{"formula": "Bi7SbS12", "sg": "Pm", "xc": "rev-vdW-DF2", "enthalpy of formation [eV atom⁻¹]": -0.48}
{"formula": "He", "sg": "Fm-3m", "case": "under an applied pressure of 4.5 GPa", "xc": "HSE06+D3", "calculated smallest valence-to-conduction band gap at the same k-point [eV]": 21.88}